We ran ωB97M-V//ωB97X-D3(BJ) on the gas-phase protolysis Sc(Me-amd)Cp2 + HCl → Sc(Me-amd)CpCl + CpH (Me-amd: N,N'-dimethylacetamidinate) (remark: this method missed its lab check on transition metals' reaction enthalpies) and found that its reaction enthalpy at 298 K is -28.1 kJ/mol, its Gibbs energy of reaction at 100 °C and 1 bar is -44.1 kJ/mol, its Gibbs energy of reaction at 200 °C and 1 bar is -48.2 kJ/mol, its Gibbs energy of reaction at 300 °C and 1 bar is -52.2 kJ/mol and its Gibbs energy of reaction at 400 °C and 1 bar is -56.1 kJ/mol.
We ran ωB97X-D3(BJ) on the gas-phase protolysis Rh(CH2CHCHCH2)Cp + CH3CH2OH → Rh(CH2CHCHCH2)(CH3CH2O) + CpH and found that its Rh-C distance (reacting bond in the first reactant) is 2.20 Å, its Rh-C Mayer bond order (reacting bond in the first reactant) is 1.89, its Hirshfeld charge on the Rh in the first reactant is 0.34 e, its H-O distance (reacting bond in the second reactant) is 0.96 Å and its H-O Mayer bond order (reacting bond in the second reactant) is 0.98.
We ran HSE06 on r²SCAN geometries on a Zn atom (neighbours O at 1.95, 1.99 and 2.07 Å; H at 1.62 Å; nearest metal Zn at 2.74 Å; 1.62 Å from the defect) at an O vacancy with one H 3.2 Å away (charge -1; as H on metal; the missing O was bonded to 4 Zn; the metals nearest to the vacant site are Zn at 1.5 Å, Zn at 1.6 Å, Zn at 2.0 Å, Zn at 2.7 Å and Zn at 3.2 Å) in amorphous In-Zn oxide (In:Zn = 1:3) (remark: such values missed their lab check; a learned potential made the glass; it may ionize in a larger cell; metals trap two of the electrons, and in HSE06 such forms are almost never as stable as charge +1; the sign means little, as η is near 1) and found that its quadrupole coupling C_Q of ⁶⁷Zn is 12.3 MHz and its field-gradient asymmetry η is 0.91.
We ran RPBE//r²SCAN+rVV10 on the removal of one surface atom as SiHF2(g) on 4H-polytype SiC(0001) with a single H on each top Si atom, after it has adsorbed 4.1 HF per nm² (periodic surface cell, 0.98 nm² in area) (remark: not checked against measurements; a rebuilt layer, which a real surface needn't reach; an upper bound; on the hexagonally stacked one of this polytype's two terraces) and found that its removal energy (at the easiest site found, with any ligands taken from the surface) is 3.39 eV.
We ran HSE06 on r²SCAN geometries on an In atom (bonded to 6 O; 3.44 Å from the defect) at interstitial H (charge +1; as a hydroxyl; nearest metals Ga at 2.4 Å, Ga at 2.5 Å, Ga at 2.9 Å, Ga at 2.9 Å and In at 3.4 Å) in a-InGaZnO (In:Ga:Zn = 2:3:1) (remark: such values missed their lab check, which had only other elements; a learned potential made the glass) and found that its quadrupole coupling C_Q of ¹¹⁵In is 245 MHz.
We ran rev-vdW-DF2//r²SCAN+rVV10 on the etch step *ZnCl + HCl(g) → *ZnCl-Cl + H (on 1 S) (HCl splitting its H-Cl bond; once the site has reacted with 1 HCl) on adsorbate-free zinc-blende ZnS(110) surface (periodic surface cell, 1.22 nm² in area) (remark: not checked against measurements; a barrierless path may exist; a higher saddle may lie on the way; the saddle covers only a later part of the step) and found that its activation barrier (from the adsorbed state) is 0.38 eV and its transition-state energy (relative to the separated reactants) is -0.21 eV.
We ran r²SCAN+rVV10 on RuO4 adsorbed on Ge(100)-(2×1), with one Cl on each dimer atom (coverage 0.78 per nm², intact) (remark: at best metastable, as a reacted form is lower in r2SCAN+rVV10; a bond of the surface opens) and found that its net Bader charge on the adsorbate is -1.20 e and its vacuum level shift on adsorption is 0.11 eV.
When a 6-atom Zn cluster on Ag(111) (lowest flat-lying form) is calculated with r²SCAN+rVV10, the shortest Zn-Zn distance within the cluster is 2.59 Å, the shortest distance to a surface Ag atom is 2.60 Å, the net Bader charge on the cluster is 0.65 e, the net Hirshfeld spin moment on the cluster is 0.0 μB and the adhesion energy against the free cluster frozen in this shape (positive if bound) is 6.78 eV.